r²SCAN+rVV10 run on amorphous HfO2 with 6.7 OH per nm², surface O atom (bonded to 3 Hf; 3.9 Å below the adsorbate-free surface's top heavy atom) beside intact adsorbed Zr(NMe2)4, coverage 0.84 per nm² (remark: one small patch, and a learned potential made the glass; at best metastable, as a reacted form is lower; a bond of the surface opens) finished: minimum O–Hf bond length = 1.99 Å, maximum bond distance r_max(O–Hf) = 2.17 Å